DFT results

- CdHg₅S₅Se (Pm, No. 6): Stillinger-Weber (force field) shear modulus (VRH average) 25.46 GPa, Hill-averaged Young's modulus 67.56 GPa, highest zone-center phonon frequency of the computed cell 351.6 cm^-1, mixing enthalpy with respect to Pm CdHg₅S₆ and Pm CdHg₅Se₆ 0.893 meV per atom